Calculated properties

the barium cadmium oxide Ba4CdO5 in I4/m, no. 87 was studied in MACE-MPA-0 (machine-learned potential), where its lowest zone-center optical phonon frequency (negative if imaginary) equals -128.3 1/cm. Hf4GaGeB2 in P-6m2, no. 187 was studied in PET-MAD-S 1.6 (machine-learned potential), where its lowest zone-center optical phonon frequency (negative if imaginary) equals 57.20 1/cm. C8Br8O2Te2 in P-1, no. 2 was studied in rVV10, where its lowest zone-center optical phonon frequency (negative if imaginary) equals 18.58 1/cm. LaH2I in R-3m, no. 166 was studied in rev-vdW-DF2, where its lowest zone-center optical phonon frequency (negative if imaginary) equals 35.97 1/cm. Within CHGNet 0.3.0 (machine-learned potential), the tungsten titanium vanadium oxide WTi2VO8 in P2/m, no. 10 is found to have a lowest zone-center optical phonon frequency (negative if imaginary) of -26.88 1/cm. Within MACE-MPA-0 (machine-learned potential), In7NAs3Sb3 in R3m, no. 160 is found to have a lowest zone-center optical phonon frequency (negative if imaginary) of 17.93 1/cm. Within rVV10, C9H5F3MoO3 in P1, no. 1 (pressurized to 4 GPa) is found to have a lowest zone-center optical phonon frequency (negative if imaginary) of 60.99 1/cm. Within PET-OMAD-S (machine-learned potential), Al5Sb4As in R-3m, no. 166 is found to have a lowest zone-center optical phonon frequency (negative if imaginary) of 50.07 1/cm. Within GFN1-xTB (tight binding), Ti3SiC4 in P-6m2 is found to have a lowest zone-center optical phonon frequency (negative if imaginary) of -274.0 1/cm. Within MACE-MPA-0 (machine-learned potential), MgLa3Fe in Pm-3m is found to have a lowest zone-center optical phonon frequency (negative if imaginary) of -51.44 1/cm. intermetallic CoCu11 in C2/m, no. 12 was studied in PBEsol, where its lowest zone-center optical phonon frequency (negative if imaginary) equals 122.3 1/cm. intermetallic MoCu8 in I4/mmm, no. 139 was studied in PET-OMat-S (machine-learned potential), where its lowest zone-center optical phonon frequency (negative if imaginary) equals -65.56 1/cm. Within r2SCAN+D3(BJ), C6H3F5O3Se in P-1, no. 2 (pressurized to 1 GPa) is found to have a lowest zone-center optical phonon frequency (negative if imaginary) of 18.40 1/cm. SrSi2-type BaSi2 ((001) in-plane biaxial strain of +1.5%) was studied in WC, where its lowest zone-center optical phonon frequency (negative if imaginary) equals 54.30 1/cm. Within SevenNet-l3i5 (machine-learned potential), TlPbGeO3F in P-6m2, no. 187 is found to have a lowest zone-center optical phonon frequency (negative if imaginary) of -162.0 1/cm. intermetallic NpAl3 in Pm-3m, no. 221 was studied in r2SCAN (remark: not the ground state), where its lowest zone-center optical phonon frequency (negative if imaginary) equals 183.5 1/cm. AuIn3As2S2 in P-4m2, no. 115 was studied in LDA, where its lowest zone-center optical phonon frequency (negative if imaginary) equals -25.34 1/cm. Within PET-OMat-S (machine-learned potential), intermetallic Cu5CoAl4 in P4/mmm, no. 123 is found to have a lowest zone-center optical phonon frequency (negative if imaginary) of 75.50 1/cm. Within MACE-MPA-0 (machine-learned potential), BaLaNO in R3m, no. 160 is found to have a lowest zone-center optical phonon frequency (negative if imaginary) of 54.15 1/cm. Ca4N2HBr in R-3m was studied in PBEsol, where its lowest zone-center optical phonon frequency (negative if imaginary) equals 67.83 1/cm. intermetallic LuNb2Al4 in I4/mmm, no. 139 was studied in HSEsol, where its lowest zone-center optical phonon frequency (negative if imaginary) equals 99.91 1/cm. Within PET-MAD-S 1.6 (machine-learned potential), Al3BNAs3 in Cm, no. 8 is found to have a lowest zone-center optical phonon frequency (negative if imaginary) of 90.02 1/cm. BaCuTeF in P4/nmm, no. 129 was studied in PBEsol, where its lowest zone-center optical phonon frequency (negative if imaginary) equals -34.03 1/cm. Within PBEsol, the yttrium cobalt arsenide YCo2As2 in I4/mmm, no. 139 is found to have a lowest zone-center optical phonon frequency (negative if imaginary) of 125.9 1/cm.